[GGA-PBE] HfZrN2 in Pmmn, (100) surface, 7.9 Å film (remark: doubtful: it includes the strain energy of another functional's geometry): surface energy γ = 2.55 J m⁻²